Simulation summary

Task: estimate the r²SCAN result for Li2GeTeO6 (space group P-31c).
Answer: crystallographic density Dx 4.93 g cm⁻³ and cohesive energy of the solid 4.37 eV atom⁻¹

Task: estimate the r2SCAN+U result for CsF7Fe2 (space group P4/mbm, #127).
Answer: heat of formation -2.76 eV atom⁻¹

Q: What does r²SCAN give for Ba3NiO5 (space group I4/mcm, #140)?
A: The maximum local moment m_max is 1.93 Bohr magnetons, the μ_0M_s is 0.30 T, the abs((N_↑ − N_↓)/(N_↑ + N_↓)) at EF is 100 % and the lowest energy among non-FM spin configurations, referenced to FM is 7.5 meV per magnetic atom.

Task: estimate the HSE result for AgBa4BiTe2 (space group I4/mmm, #139).
Answer: calculated lowest direct bandgap 1.36 eV

Task: estimate the r2SCAN+U result for Sr2FeO3F (space group P4/mmm).
Answer: total magnetic moment per atom 0.00 μB/atom

Q: What does r²SCAN give for BiCaNi (space group Pnma, #62)?
A: The volume is 22.1 Å³/atom.

Q: What does r²SCAN give for Au2CoGa6 (space group Immm, #71)?
A: The volume is 17.3 Å³/atom.

Q: What does r²SCAN give for KO6Ru2Sr (space group I4/mmm, #139)?
A: The heat of formation is -1.72 eV atom⁻¹.

Q: What does r²SCAN give for K4Ni3O6 (space group C2/m)?
A: The crystallographic density Dx is 3.37 g cm⁻³, the energy relative to competing phases is -15 meV/atom, the cohesive energy of the solid is 4.04 eV atom⁻¹ and the DOS at the Fermi level is 0.34 per eV per atom.

Task: estimate the r2SCAN0 result for BeF3Li (space group C2/c, #15).
Answer: calculated lowest direct bandgap 12.05 eV, crystallographic density Dx 2.60 g cm⁻³ and energy relative to competing phases 1 meV/atom

Task: estimate the r²SCAN result for Li2LuTl (space group Fm-3m, #225).
Answer: crystallographic density Dx 8.64 g cm⁻³, energy relative to competing phases 30 meV/atom, cohesive energy of the solid 2.63 eV atom⁻¹ and DOS at the Fermi level 0.19 per eV per atom

Experimentally, S3Tm2 (cubic) has a band gap of 2.43 eV.
Q: What does HSE give for S3Tm2 (space group R-3c, #167) (remark: 4f levels left out)?
A: The calculated E_gap is 3.48 eV.

Q: What does r²SCAN give for Al2CdNbZr3 (space group Pmmm, #47)?
A: The heat of formation is -0.36 eV atom⁻¹.

Q: What does r2SCAN+rVV10 give for PtF2 (space group Immm)?
A: The K0 is 76 GPa.

Task: estimate the r²SCAN result for HTaTi (space group P2, #3).
Answer: crystallographic density Dx 10.10 g cm⁻³, energy relative to competing phases 96 meV/atom, cohesive energy of the solid 5.18 eV atom⁻¹ and DOS at the Fermi level 0.72 per eV per atom

In the lab, HORb (P21/m) shows a density of 3.2 g/cm³ (298 K).
Task: estimate the r2SCAN+rVV10 result for HORb (space group Amm2, #38).
Answer: crystallographic density Dx 3.62 g cm⁻³, energy relative to competing phases 34 meV/atom and cohesive energy of the solid 3.43 eV atom⁻¹